Simulation summary

Al3In3N3P2As in P1; PET-OMat-S (machine-learned potential) (remark: without LO-TO splitting); highest-frequency Γ mode without LO–TO splitting 626 cm^-1